Simulation summary

MnFe2Co6Si3 in I4/mmm, neutral cobalt vacancy defect (next to 4 Fe and 4 Si), 24-atom simulation cell / PBE (remark: doubtful) / average DOS within approximately ±0.4 eV of the Fermi level 0.497 states/eV per atom / spin polarisation near the Fermi level -3.80 %
TaMoSe3Te in P3m1, bismuth substituting for tellurium, substitution level 1/4 / PBE+D3(BJ) / average DOS within approximately ±0.4 eV of the Fermi level 0.363 states/eV per atom
MoSiC2 in P63mc, neutral silicon vacancy defect, 32-atom simulation cell / PBEsol / average DOS within approximately ±0.4 eV of the Fermi level 0.403 states/eV per atom
MgHfRe2Fe2 in Pm / PBEsol / average DOS within approximately ±0.4 eV of the Fermi level 0.906 states/eV per atom / spin polarisation near the Fermi level -4.19 % / largest local spin magnetic moment μ_spin 1.188 Bohr magnetons
Co3PdSi4 in R3, Al substituting for Co, 1 in 12 / PBEsol / average DOS within approximately ±0.4 eV of the Fermi level 0.385 states/eV per atom
half-Heusler IrMnSb, neutral iridium on the manganese site, 24-atom simulation cell / PBEsol / average DOS within approximately ±0.4 eV of the Fermi level 0.490 states/eV per atom / spin polarisation near the Fermi level 41.19 % / net magnetic moment of the simulation cell (spin only) 24.56 Bohr magnetons / largest local spin magnetic moment μ_spin 3.417 Bohr magnetons
Si5C4Ge in Cm, neutral silicon vacancy defect (next to 3 C), 30-atom simulation cell / PBE / average DOS within approximately ±0.4 eV of the Fermi level 0.085 states/eV per atom
NbWSe4 in P-6m2, neutral selenium on the tungsten site, 24-atom supercell at -2.4% (0001) epitaxial strain / PBE+D3(BJ) / average DOS within approximately ±0.4 eV of the Fermi level 0.580 states/eV per atom